First-principles data

crystal & functional & Hirshfeld atomic charge q(Os) in the product [e] & Hirshfeld atomic charge q(C) in the product [e] \\
\hline
gas-phase reaction between OsO4 and CH4 yielding the addition product OsO2(CH3O)(OH) & ωB97X-D3(BJ) & 0.74 & -0.04 \\